DFT results

| Formula | System | Functional | Remark | Result |
|---|---|---|---|---|
| reaction Al(Me-amd)(CH3)2* → Al(CH3)2* + Me-amd* on Ru(10-11) | Me-amd: N,N'-dimethylacetamidinate | rev-vdW-DF2 | this method missed its lab check | barrier height from the adsorbed reactant to the transition state 0.40 eV; ETS relative to the gas-phase reactant -2.71 eV |
| elementary step CH2C(CH)N* + * → CHC(CH)N* + H* on Mo(111) | - | r2SCAN+rVV10//rev-vdW-DF2 | the same calculation in rev-vdW-DF2 missed its lab check | barrier height from the adsorbed reactant to the transition state 0.92 eV |